Simulation summary

With HSE06, we obtain for a substitutional Cr impurity at the C site in 3C-SiC a closest chromium–carbon distance, charge state +3 of 2.11 Å, a distance of the Cr atom from the lattice site, charge +3 of 1.39 Å, a closest chromium–carbon distance, charge state +2 of 2.02 Å, a distance of the Cr atom from the lattice site, charge +2 of 1.51 Å, a closest chromium–carbon distance, charge state +1 of 2.13 Å and a distance of the Cr atom from the lattice site, charge +1 of 1.36 Å.
Calculations on a single Ir adatom on Si0.5Ge0.5(100)-(2×1), with one H on each dimer atom (including any reaction with the surface) with r2SCAN+rVV10 (remark: this method missed its lab check; it reacts with the surface, and a lower structure may well be missing) yield an adatom binding energy Eb, free-atom reference (positive = bound) of 5.58 eV.
With ωB97M-V//r2SCAN+rVV10, we obtain for α-cristobalite SiO2(101) with 4.9 Si-CH3 per nm² and adsorbed XeF2 (coverage 0.61 per nm², reacted: split into XeCH3F (with CH3 from the surface, unbound) and F (on Si), 1 Xe-F bond opened) (remark: not checked against measurements; other products may be lower) an adsorption energy with surface reaction, referenced to the gas-phase molecule (exothermic negative) of -2.13 eV.
Calculations on the gas-phase dissociative ionization e⁻ + GaCl2(NMe2) → GaCl(NMe2) + Cl⁺ + 2 e⁻ with r2SCAN-D4//ωB97X-D3(BJ) (remark: not checked against measurements) yield a thermochemical onset at 0 K of 17.32 eV.